Relaxed structures from a DFT study of interstitial H near the interface of Si3N4 on Si(111)

They can include metastable forms and reference structures, such as a clean host or a free molecule. Learned potentials proposed many of the starting structures, and made any amorphous part.

A periodic cell (H26N83Si172, net moment 1 μB), relaxed in r2SCAN:
281
Lattice="11.5491 0 0 0 13.3358 0 -0.9832 0.6514 26.3475" pbc="T T T"
Si 1.617 3.391 0.493
Si 7.431 6.509 0.456
Si 11.143 6.686 0.468
Si 3.618 6.928 0.571
Si 11.226 0.312 0.735
Si 5.279 3.603 0.704
Si 1.79 10.186 0.658
Si 5.688 10.213 0.718
Si 3.495 0.191 0.775
Si 9.322 10.242 0.926
Si 9.347 3.386 1.002
Si 7.495 0.187 1.148
Si 1.646 5.692 1.179
Si 11.32 9.005 1.259
Si 7.476 8.859 1.388
Si 5.446 5.765 1.529
Si 3.688 9.104 1.458
Si 1.577 12.399 1.496
Si 3.489 2.389 1.575
Si 7.262 2.481 1.607
Si 9.325 5.668 1.595
Si 5.469 12.412 1.55
Si 11.33 2.415 1.718
Si 9.437 12.423 1.807
Si 1.677 5.703 3.665
Si 11.331 9.025 3.717
Si 7.454 8.993 3.791
Si 3.642 9.065 3.817
Si 3.564 2.404 3.919
Si 7.392 2.431 3.943
Si 9.358 5.725 3.931
Si 5.518 5.758 3.889
Si 1.637 12.406 3.867
Si 5.491 12.421 3.891
Si 11.313 2.394 4.025
Si 9.432 12.4 4.086
Si 1.698 7.916 4.536
Si 3.571 4.637 4.64
Si 9.404 7.962 4.62
Si 3.577 11.282 4.614
Si 7.426 11.259 4.604
Si 1.677 1.269 4.746
Si 5.49 1.3 4.712
Si 9.338 1.317 4.745
Si 7.423 4.637 4.713
Si 11.324 4.642 4.652
Si 5.529 7.965 4.676
Si 11.339 11.22 4.69
Si 1.701 7.923 6.93
Si -0.248 4.625 7.018
Si 3.595 4.624 7.031
Si 5.523 7.968 7.027
Si 9.386 7.955 6.984
Si -0.223 11.282 7.03
Si 3.599 11.288 6.958
Si 7.419 11.29 6.978
Si 1.688 1.286 7.09
Si 5.52 1.303 7.059
Si 9.349 1.299 7.091
Si 7.45 4.632 7.055
Si 1.7 10.153 7.723
Si 9.36 10.188 7.715
Si 1.661 3.527 7.85
Si -0.228 6.842 7.76
Si 3.61 6.836 7.819
Si 7.444 6.857 7.792
Si 5.503 10.195 7.8
Si -0.254 13.527 7.84
Si 3.618 13.485 7.801
Si 5.537 3.528 7.86
Si 9.366 3.514 7.862
Si 7.419 13.505 7.86
Si 1.703 10.189 10.046
Si 9.36 10.192 10.038
Si -0.225 6.834 10.107
Si 7.426 6.846 10.14
Si 3.644 13.478 10.132
Si 1.654 3.536 10.225
Si 5.575 3.527 10.244
Si 9.354 3.494 10.237
Si 3.635 6.824 10.196
Si 5.504 10.2 10.161
Si 7.421 13.504 10.249
Si -0.242 13.566 10.209
Si -0.243 9.091 10.721
Si 3.618 2.376 10.829
Si 7.452 9.08 10.843
Si 9.363 5.753 10.872
Si 3.568 9.07 10.904
Si 1.704 12.405 10.868
Si 9.388 12.381 10.883
Si 1.691 5.774 11.01
Si -0.273 2.457 11.115
Si 5.557 5.741 11.105
Si 5.5 12.377 11.089
Si 7.456 2.366 11.161
Si -0.281 9.095 13.008
Si 3.608 2.374 13.124
Si 9.359 5.822 13.19
Si 3.476 9.134 13.229
Si 7.402 9.1 13.161
Si 9.407 12.358 13.205
Si 1.677 12.461 13.194
Si 1.786 5.835 13.393
Si -0.295 2.594 13.547
Si 5.596 5.76 13.541
Si 5.443 12.327 13.5
Si 7.481 2.328 13.638
Si 9.363 8.06 13.882
Si -0.176 11.261 13.896
Si 1.663 1.386 14.016
Si 5.438 8.123 14.014
Si 7.477 11.268 14.013
Si 3.649 4.506 14.089
Si 1.529 8.097 14.088
Si -0.245 5.054 14.201
Si 9.552 1.076 14.298
Si 5.329 1.24 14.32
Si 7.641 4.679 14.344
Si 3.397 11.517 14.54
H 7.638 11.067 15.486
H 3.444 12.69 15.471
N 9.661 8.214 15.604
N 0.172 11.211 15.636
N 1.937 1.498 15.729
N 3.526 3.91 15.693
N 5.408 8.623 15.666
H 7.123 2.137 15.791
N -0.547 5.862 15.823
N 1.012 8.401 15.809
N 2.99 10.302 15.828
N 9.858 13.578 15.854
N 4.798 1.292 16.05
N 8.096 4.81 16.043
H 9.339 9.097 15.992
Si 3.339 2.267 16.302
Si -0.444 7.599 16.323
H 6.141 8.233 16.253
Si 1.323 10.061 16.345
H 1.534 0.806 16.365
Si 9.724 4.993 16.641
H -0.3 3.153 16.653
Si 4.31 9.496 16.651
Si -0.573 12.387 16.66
N 7.182 2.238 16.805
N 10.276 3.369 16.843
Si 8.767 13.349 17.189
Si 7.111 3.93 17.264
Si 4.032 4.404 17.284
N 7.042 13 17.256
Si 5.95 1.153 17.363
N 5.64 4.61 17.512
H 3.251 7.561 17.556
H 8.18 7.818 17.552
H 3.506 12.402 17.561
H 2.001 5.432 17.685
N 5.216 10.543 17.672
N 9.673 11.893 17.657
N 0.655 13.048 17.734
N 3.671 8.449 17.826
N 3.259 2.88 17.889
N 0.983 10.383 18.038
Si 6.608 11.486 18.024
N 2.94 5.531 18.054
N 10.833 8.14 18.058
H 0.309 0.543 18.209
N 9.597 5.783 18.17
Si 9.647 2.7 18.28
N 9.392 1.026 18.428
Si 9.278 7.405 18.417
N 7.852 10.346 18.529
N 3.217 12.135 18.499
N 8.175 3.597 18.645
Si 1.553 11.922 18.712
H 10.161 5.37 18.905
N 5.134 1.424 19.005
H 0.175 3.481 19.149
Si 0.082 9.321 19.054
Si 9.246 11.202 19.133
Si 4.453 11.135 19.168
Si 4.447 8.351 19.331
Si 3.762 2.545 19.448
N -0.594 2.885 19.427
N 6.139 8.101 19.386
H 7.34 1.059 19.538
N 5.883 12.054 19.468
Si 7.351 9.245 19.687
Si 3.079 5.562 19.766
Si 8.7 0.655 19.939
H 1.66 1.65 19.921
N 8.487 7.763 20.01
N 10.343 10.147 20.014
Si 7.794 4.169 20.176
N 3.722 7.099 20.189
Si 5.586 13.571 20.16
N 4.064 4.143 20.28
N 6.609 5.405 20.294
N 4.131 9.8 20.272
N 8.599 12.317 20.309
N 1.183 8.986 20.368
N 1.509 11.958 20.446
N 2.442 1.967 20.489
N 1.52 6.099 20.539
Si 6.84 7.002 20.484
Si 2.205 7.675 20.845
H 9.095 7.868 20.83
N 9.286 4.511 20.94
Si 10.381 3.149 20.999
N 9.178 1.804 21.153
N 6.776 3.226 21.233
Si 5.509 4.4 21.226
N 7.206 9.93 21.222
N 4.375 12.952 21.261
Si 1.365 10.481 21.379
N 6.577 0.64 21.56
Si 2.774 12.504 21.62
Si 7.745 11.546 21.715
N 0.339 3.906 21.789
Si 10.214 10.101 21.791
Si 0.662 5.567 21.911
Si 7.616 1.948 21.969
Si 3.773 9.641 22.043
Si 2.072 1.952 22.204
N 6.535 7.35 22.154
N 2.746 10.93 22.343
N 2.731 8.254 22.389
Si 9.428 5.031 22.528
N 10.706 6.204 22.525
N 0.151 10.436 22.524
Si 6.608 8.971 22.556
N 9.124 11.17 22.608
Si 5.492 13.133 22.567
N 9.61 8.698 22.766
N 2.426 13.669 22.769
N 5.187 4.983 22.87
N 6.534 11.888 23.01
H 2.603 5.478 23.118
N 5.083 9.545 23.075
N 0.598 1.91 23.191
N 3.331 2.69 23.244
N 8.054 5.499 23.324
N 1.683 5.882 23.294
N 9.954 3.613 23.414
Si 6.456 6.107 23.394
Si 0.102 3.516 23.493
N 7.815 1.898 23.666
Si 10.484 7.475 23.655
Si 1.975 7.543 23.785
Si 8.909 9.926 23.8
Si 3.3 1.071 24.026
Si 4.39 3.85 24
N 4.966 13.907 24.007
N 0.426 8.208 24.142
N 7.292 9.534 24.092
Si 5.947 10.655 24.078
Si 0.2 9.948 24.182
Si 6.359 1.526 24.559
Si 9.123 2.666 24.589
Si 0.589 1.7 24.9
N 5.603 2.984 24.871
N 10.181 10.177 24.911
Si 8.354 5.698 25.006
H 3.911 7.977 24.968
H 2.046 11.187 24.971
N 9.682 6.872 25.132
N 0.641 3.481 25.165
H 6.286 3.66 25.212
N 6.73 6.447 25.157
N 2.969 7.659 25.177
H 4.946 12.26 25.219
H 3.349 5.555 25.32
N 1.145 10.835 25.269
H 10.143 11.11 25.304
N 2.168 0.988 25.384
N 10.351 1.463 25.354
N 3.868 4.688 25.39
N 5.056 11.257 25.38
N 8.538 4.032 25.6
H 7.672 13.326 25.602
H 8.145 11.288 25.838
N 7.072 0.763 25.862

A periodic cell (H26N83Si172, net moment 1 μB), relaxed in r2SCAN:
281
Lattice="11.5491 0 0 0 13.3358 0 -0.9832 0.6514 26.3475" pbc="T T T"
Si 1.604 3.395 0.499
Si 7.419 6.517 0.465
Si 11.138 6.695 0.481
Si 3.611 6.935 0.58
Si 11.215 0.316 0.737
Si 5.268 3.611 0.716
Si 1.784 10.191 0.671
Si 5.683 10.216 0.721
Si 3.488 0.193 0.771
Si 9.317 10.245 0.934
Si 9.343 3.388 0.994
Si 7.481 0.19 1.155
Si 1.638 5.696 1.185
Si 11.315 9.007 1.282
Si 7.47 8.862 1.394
Si 5.436 5.771 1.538
Si 3.683 9.109 1.466
Si 1.57 12.405 1.498
Si 3.478 2.389 1.575
Si 7.256 2.485 1.608
Si 9.316 5.669 1.593
Si 5.459 12.413 1.556
Si 11.32 2.417 1.721
Si 9.426 12.428 1.809
Si 1.665 5.696 3.668
Si 11.319 9.022 3.729
Si 7.442 8.989 3.797
Si 3.632 9.062 3.825
Si 3.551 2.396 3.919
Si 7.381 2.428 3.946
Si 9.348 5.718 3.932
Si 5.507 5.757 3.898
Si 1.626 12.404 3.87
Si 5.479 12.416 3.897
Si 11.3 2.388 4.03
Si 9.42 12.398 4.089
Si 1.689 7.909 4.535
Si 3.562 4.627 4.632
Si 11.313 4.635 4.65
Si 9.393 7.955 4.618
Si 3.567 11.278 4.615
Si 7.417 11.253 4.602
Si 1.667 1.263 4.745
Si 5.481 1.294 4.709
Si 9.325 1.311 4.75
Si 7.413 4.632 4.712
Si 5.521 7.963 4.68
Si 11.329 11.217 4.686
Si 1.692 7.91 6.929
Si -0.258 4.612 7.015
Si 3.588 4.604 7.017
Si 9.376 7.943 6.982
Si 5.515 7.96 7.033
Si -0.233 11.274 7.025
Si 3.59 11.279 6.958
Si 7.412 11.281 6.978
Si 1.677 1.275 7.09
Si 5.511 1.293 7.059
Si 9.336 1.287 7.098
Si 7.44 4.621 7.054
Si -0.237 6.829 7.748
Si 1.69 10.143 7.711
Si 9.353 10.175 7.707
Si 1.655 3.514 7.838
Si 3.604 6.81 7.793
Si 7.437 6.843 7.787
Si 5.499 10.19 7.798
Si -0.262 13.514 7.833
Si 3.611 13.473 7.794
Si 5.53 3.515 7.853
Si 9.357 3.502 7.857
Si 7.405 13.491 7.861
Si 1.692 10.175 10.034
Si 9.355 10.173 10.03
Si -0.233 6.814 10.094
Si 7.42 6.825 10.135
Si 3.633 13.463 10.128
Si 1.648 3.52 10.212
Si 5.572 3.509 10.239
Si 9.345 3.478 10.234
Si 3.631 6.781 10.161
Si 5.5 10.187 10.162
Si -0.25 13.549 10.204
Si 7.405 13.484 10.256
Si -0.246 9.069 10.702
Si 3.612 2.36 10.812
Si 3.563 9.019 10.824
Si 7.451 9.059 10.826
Si 9.36 5.734 10.863
Si 1.698 12.389 10.864
Si 9.38 12.363 10.866
Si 1.685 5.753 10.988
Si -0.276 2.441 11.096
Si 5.555 5.718 11.097
Si 5.48 12.362 11.104
Si 7.449 2.347 11.155
Si -0.268 9.066 12.989
Si 3.591 2.36 13.107
Si 3.485 9.035 13.137
Si 7.402 9.055 13.145
Si 9.363 5.799 13.184
Si 9.399 12.334 13.186
Si 1.681 12.443 13.201
Si 1.775 5.803 13.375
Si -0.294 2.569 13.524
Si 5.6 5.723 13.542
Si 7.478 2.309 13.637
Si 5.401 12.322 13.551
Si 9.376 8.038 13.873
Si -0.185 11.234 13.868
Si 1.655 1.358 14.004
Si 5.437 8.073 13.994
Si 7.463 11.23 13.979
Si 3.635 4.489 14.071
Si 1.538 8.052 14.065
Si -0.244 5.029 14.194
Si 3.394 11.11 14.166
Si 9.552 1.057 14.268
Si 5.304 1.238 14.31
Si 7.643 4.656 14.337
H 7.657 11.014 15.459
N 9.69 8.208 15.597
N 5.386 8.663 15.628
N 0.161 11.192 15.617
N 1.907 1.468 15.726
N 3.493 3.905 15.687
H 7.103 2.119 15.806
N -0.53 5.857 15.825
N 1.053 8.41 15.801
N 3.012 10.442 15.817
N 9.892 13.577 15.849
N 8.101 4.804 16.045
H 9.386 9.105 15.967
N 4.736 1.274 16.06
H 6.879 12.761 16.129
H 6.121 8.289 16.225
Si 3.277 2.277 16.297
Si -0.411 7.601 16.311
Si 1.344 10.083 16.317
H 1.53 0.758 16.357
Si 9.735 4.998 16.64
Si 4.303 9.545 16.619
Si -0.542 12.367 16.645
H -0.311 3.133 16.654
N 7.148 2.236 16.821
N 10.278 3.372 16.872
N 7.05 12.95 17.127
Si 8.867 13.37 17.199
Si 7.116 3.948 17.262
Si 4.008 4.408 17.268
Si 5.825 1.304 17.39
N 5.621 4.577 17.504
H 3.232 7.621 17.532
H 8.199 7.84 17.548
H 3.521 12.413 17.553
H 1.996 5.473 17.666
N 5.227 10.554 17.666
N 9.703 11.906 17.675
N 0.676 13.042 17.716
N 3.666 8.501 17.804
N 3.226 2.888 17.887
N 2.935 5.548 18.041
N 1.006 10.393 18.02
Si 6.627 11.423 18.038
N 10.855 8.146 18.053
H 0.352 0.558 18.167
N 9.598 5.789 18.169
Si 9.648 2.726 18.314
Si 9.295 7.414 18.409
N 9.37 1.045 18.451
N 7.883 10.337 18.534
N 3.236 12.163 18.495
N 8.164 3.605 18.652
Si 1.572 11.925 18.704
H 10.145 5.373 18.916
N 5.104 1.471 19.021
Si 0.105 9.328 19.042
Si 9.273 11.205 19.149
H 0.167 3.472 19.203
Si 4.468 11.172 19.174
Si 4.45 8.383 19.31
N 6.143 8.113 19.373
N 5.916 12.107 19.418
H 7.306 1 19.476
Si 3.71 2.588 19.459
N -0.608 2.878 19.472
Si 7.373 9.232 19.692
Si 3.069 5.591 19.753
H 1.649 1.619 19.932
Si 8.672 0.656 19.958
N 8.493 7.762 20.007
N 10.362 10.149 20.014
Si 5.596 13.602 20.149
Si 7.782 4.182 20.184
N 3.718 7.13 20.162
N 4.044 4.168 20.277
N 6.59 5.414 20.282
N 4.156 9.832 20.263
N 8.598 12.317 20.309
N 1.202 9.005 20.358
N 1.516 11.968 20.434
N 2.415 1.99 20.488
N 1.523 6.118 20.542
Si 6.829 7.007 20.481
Si 2.211 7.692 20.846
H 9.096 7.861 20.832
N 9.275 4.528 20.941
Si 10.363 3.156 21.049
N 9.137 1.813 21.151
N 6.756 3.243 21.237
Si 5.491 4.419 21.23
N 7.211 9.935 21.215
N 4.386 12.933 21.226
Si 1.373 10.493 21.377
N 6.569 0.66 21.545
Si 2.778 12.517 21.608
Si 7.758 11.538 21.724
N 0.354 3.916 21.799
Si 10.23 10.096 21.797
Si 0.673 5.578 21.922
Si 7.592 1.969 21.982
Si 3.782 9.659 22.04
N 6.531 7.357 22.148
Si 2.054 1.974 22.208
N 2.756 10.947 22.334
N 2.743 8.272 22.384
Si 9.42 5.049 22.53
N -0.836 6.204 22.538
N 0.165 10.441 22.524
Si 6.612 8.977 22.557
N 9.138 11.17 22.603
Si 5.493 13.135 22.552
N 2.432 13.688 22.744
N 9.619 8.699 22.763
N 5.175 5 22.87
N 6.544 11.9 22.999
H 2.623 5.501 23.11
N 5.092 9.563 23.068
N 0.583 1.908 23.188
N 3.318 2.706 23.239
N 8.052 5.514 23.329
N 1.703 5.902 23.291
N 9.941 3.588 23.365
Si 6.451 6.116 23.403
Si 0.096 3.517 23.496
N 7.801 1.897 23.67
Si 10.492 7.479 23.667
Si 1.989 7.558 23.788
Si 8.92 9.927 23.803
Si 3.292 1.081 24.018
Si 4.376 3.862 24.005
N 4.957 13.915 23.981
N 0.436 8.217 24.136
N 7.299 9.543 24.083
Si 5.956 10.667 24.079
Si 0.211 9.956 24.19
Si 6.345 1.527 24.562
Si 9.118 2.664 24.584
Si 0.575 1.7 24.901
N 5.59 2.987 24.859
N 10.189 10.176 24.907
Si 8.351 5.712 25.018
H 3.924 7.975 24.986
H 2.057 11.185 24.995
N 9.681 6.885 25.135
N 0.62 3.486 25.161
H 6.263 3.66 25.225
N 6.723 6.458 25.157
N 2.974 7.675 25.182
H 4.957 12.269 25.229
N 10.338 1.463 25.345
H 3.334 5.558 25.328
N 1.147 10.844 25.277
H 10.145 11.094 25.333
N 2.16 0.992 25.373
N 3.86 4.695 25.395
N 5.059 11.264 25.376
N 8.549 4.037 25.585
H 7.658 13.326 25.606
H 8.146 11.281 25.84
N 7.045 0.754 25.861

A periodic cell (H26N83Si172, charge -1), relaxed in r2SCAN:
281
Lattice="11.5491 0 0 0 13.3358 0 -0.9832 0.6514 26.3475" pbc="T T T"
Si 1.611 3.396 0.489
Si 7.425 6.516 0.454
Si 11.139 6.69 0.468
Si 3.613 6.931 0.569
Si 11.221 0.318 0.731
Si 5.275 3.608 0.699
Si 1.786 10.189 0.661
Si 5.683 10.216 0.72
Si 3.489 0.195 0.773
Si 9.319 10.244 0.928
Si 9.34 3.391 0.994
Si 7.49 0.188 1.144
Si 1.641 5.696 1.18
Si 11.316 9.005 1.27
Si 7.472 8.864 1.393
Si 5.441 5.769 1.528
Si 3.683 9.105 1.46
Si 1.572 12.402 1.496
Si 3.486 2.394 1.567
Si 7.257 2.481 1.601
Si 9.319 5.671 1.592
Si 5.464 12.414 1.552
Si 11.321 2.422 1.71
Si 9.431 12.427 1.807
Si 1.671 5.701 3.666
Si 11.325 9.024 3.722
Si 7.448 8.994 3.798
Si 3.637 9.063 3.819
Si 3.562 2.403 3.907
Si 7.386 2.422 3.935
Si 9.351 5.723 3.931
Si 5.512 5.756 3.89
Si 1.631 12.405 3.867
Si 5.484 12.419 3.894
Si 11.303 2.396 4.014
Si 9.425 12.399 4.088
Si 1.693 7.913 4.538
Si 3.565 4.63 4.634
Si 9.398 7.96 4.624
Si 3.572 11.279 4.619
Si 7.42 11.259 4.614
Si 1.67 1.276 4.724
Si 5.484 1.297 4.711
Si 9.332 1.316 4.746
Si 7.417 4.626 4.704
Si 11.317 4.64 4.652
Si 5.525 7.964 4.681
Si 11.332 11.218 4.692
Si 1.696 7.916 6.933
Si -0.252 4.615 7.019
Si 3.592 4.61 7.021
Si 7.446 4.613 7.044
Si 5.521 7.968 7.034
Si 9.382 7.951 6.988
Si -0.231 11.276 7.03
Si 3.596 11.285 6.962
Si 7.414 11.288 6.992
Si 1.688 1.285 7.059
Si 5.512 1.291 7.057
Si 9.343 1.287 7.092
Si 1.695 10.15 7.723
Si 9.353 10.182 7.732
Si -0.242 0.194 7.812
Si 1.658 3.515 7.846
Si -0.233 6.833 7.758
Si 3.608 6.818 7.803
Si 7.441 6.832 7.769
Si 5.499 10.193 7.822
Si 3.602 13.484 7.791
Si 5.532 3.514 7.859
Si 9.363 3.501 7.864
Si 7.41 13.506 7.874
Si 1.693 10.186 10.047
Si -0.228 6.824 10.107
Si 7.419 6.794 10.108
Si 9.339 10.183 10.06
Si 3.694 13.43 10.114
Si 1.662 3.514 10.226
Si 5.568 3.5 10.245
Si 9.359 3.479 10.243
Si 3.629 6.79 10.172
Si 5.517 10.173 10.191
Si -0.203 13.566 10.173
Si 7.431 13.486 10.271
Si -0.253 9.085 10.713
Si 3.617 2.329 10.811
Si 3.561 9.029 10.837
Si 7.449 9.011 10.837
Si 9.363 5.735 10.862
Si 1.729 12.407 10.855
Si 9.43 12.394 10.857
Si 1.69 5.754 11
Si -0.262 2.439 11.103
Si 5.55 5.711 11.092
Si 7.456 2.352 11.154
Si 5.564 12.325 11.182
Si -0.28 9.084 13.001
Si 3.597 2.36 13.112
Si 7.382 9.067 13.147
Si 9.348 5.824 13.184
Si 3.473 9.068 13.151
Si 7.346 11.37 13.156
Si 9.429 12.376 13.169
Si 1.665 12.453 13.195
Si 1.774 5.816 13.39
Si -0.299 2.576 13.542
Si 5.59 5.738 13.538
Si 7.468 2.307 13.632
Si 5.314 12.36 13.584
Si 9.356 8.064 13.88
Si -0.193 11.252 13.884
Si 1.661 1.367 14.014
Si 5.423 8.091 14.001
Si 3.635 4.484 14.074
Si 1.531 8.069 14.071
Si -0.255 5.042 14.187
Si 3.362 11.142 14.195
Si 9.539 1.07 14.289
Si 5.3 1.24 14.335
Si 7.631 4.66 14.327
N 9.695 8.221 15.599
N 5.344 8.644 15.641
H 7.621 10.55 15.583
N 0.146 11.214 15.631
N 1.942 1.458 15.73
N 3.519 3.887 15.685
H 7.124 2.128 15.791
N -0.541 5.866 15.82
N 1.044 8.422 15.807
N 2.989 10.45 15.834
N 9.851 13.583 15.855
N 8.087 4.811 16.031
H 9.421 9.131 15.957
N 4.771 1.252 16.075
H 6.072 8.259 16.24
H 7.835 10.277 16.25
Si 3.327 2.25 16.306
Si -0.414 7.605 16.312
Si 1.324 10.1 16.329
H 1.537 0.768 16.365
H -0.312 3.162 16.639
Si 9.715 5.008 16.627
Si 4.291 9.563 16.633
Si -0.584 12.395 16.654
N 7.164 2.241 16.804
N 10.27 3.385 16.844
Si 8.764 13.357 17.187
Si 7.103 3.937 17.252
Si 4.021 4.398 17.269
N 7.043 13.001 17.252
Si 5.941 1.151 17.364
N 5.627 4.608 17.509
H 3.22 7.631 17.527
H 8.185 7.876 17.54
H 3.513 12.421 17.575
H 1.995 5.445 17.666
N 5.221 10.562 17.679
N 9.672 11.904 17.668
N 0.65 13.052 17.731
N 3.649 8.509 17.813
N 3.242 2.88 17.89
N 2.935 5.536 18.037
N 0.991 10.399 18.032
Si 6.612 11.501 18.033
N 10.846 8.15 18.055
H 0.32 0.561 18.192
N 9.572 5.807 18.153
Si 9.64 2.712 18.275
N 9.383 1.038 18.428
Si 9.278 7.434 18.397
N 3.22 12.157 18.511
N 8.169 3.609 18.638
N 7.852 10.368 18.559
Si 1.554 11.935 18.711
H 10.116 5.389 18.9
N 5.13 1.435 19.012
Si 0.089 9.335 19.046
H 0.157 3.506 19.144
Si 9.251 11.219 19.145
Si 4.456 11.154 19.174
Si 4.44 8.377 19.311
Si 3.756 2.553 19.444
N -0.599 2.895 19.423
N 6.133 8.118 19.377
H 7.333 1.066 19.542
N 5.886 12.07 19.478
Si 3.077 5.575 19.746
Si 7.349 9.255 19.695
Si 8.696 0.668 19.939
H 1.639 1.706 19.916
N 8.481 7.775 20
N 10.348 10.158 20.015
Si 7.788 4.182 20.167
N 3.716 7.117 20.16
Si 5.582 13.586 20.166
N 4.059 4.156 20.272
N 6.602 5.417 20.285
N 4.133 9.816 20.273
N 8.602 12.333 20.322
N 1.186 8.998 20.364
N 1.506 11.968 20.447
N 2.436 1.972 20.489
N 1.522 6.109 20.533
Si 6.832 7.014 20.474
Si 2.206 7.686 20.835
H 9.091 7.872 20.82
N 9.281 4.526 20.932
Si 10.375 3.162 20.995
N 9.172 1.819 21.151
N 6.772 3.241 21.229
Si 5.503 4.412 21.218
N 7.203 9.938 21.23
N 4.372 12.959 21.265
Si 1.363 10.49 21.376
N 6.568 0.658 21.566
Si 2.77 12.511 21.62
Si 7.746 11.554 21.72
N 0.334 3.916 21.782
Si 10.214 10.107 21.791
Si 0.662 5.576 21.903
Si 7.61 1.963 21.968
Si 3.772 9.65 22.041
N 6.527 7.359 22.146
Si 2.069 1.956 22.203
N 2.744 10.936 22.343
N 2.736 8.258 22.381
Si 9.424 5.043 22.521
N 10.706 6.212 22.52
N 0.151 10.442 22.524
Si 6.604 8.978 22.558
N 9.124 11.175 22.61
Si 5.489 13.142 22.571
N 9.609 8.703 22.763
N 2.421 13.675 22.77
N 5.182 4.992 22.863
N 6.534 11.899 23.013
H 2.604 5.485 23.106
N 5.08 9.555 23.077
N 0.593 1.918 23.185
N 3.329 2.696 23.24
N 8.052 5.513 23.318
N 1.684 5.888 23.285
N 9.949 3.622 23.404
Si 6.452 6.116 23.388
Si 0.097 3.525 23.485
N 7.812 1.908 23.664
Si 10.484 7.481 23.653
Si 1.977 7.548 23.778
Si 8.909 9.929 23.801
Si 3.295 1.079 24.027
Si 4.388 3.858 23.994
N 4.96 13.914 24.009
N 0.428 8.212 24.134
N 7.291 9.54 24.092
Si 5.947 10.663 24.079
Si 0.2 9.952 24.182
Si 6.357 1.532 24.557
Si 9.121 2.676 24.584
Si 0.583 1.71 24.896
N 5.602 2.993 24.862
N 10.181 10.175 24.909
Si 8.349 5.709 25.002
H 3.911 7.98 24.967
H 2.047 11.186 24.976
N 6.725 6.457 25.15
N 9.68 6.88 25.128
N 0.635 3.49 25.156
H 6.284 3.668 25.206
N 2.967 7.664 25.172
H 4.949 12.268 25.225
N 10.346 1.472 25.346
H 3.348 5.563 25.313
N 1.143 10.838 25.27
H 10.142 11.101 25.319
N 2.16 0.996 25.38
N 3.867 4.696 25.383
N 5.055 11.263 25.38
N 8.532 4.042 25.59
H 7.672 13.33 25.596
H 8.145 11.286 25.837
N 7.068 0.764 25.856
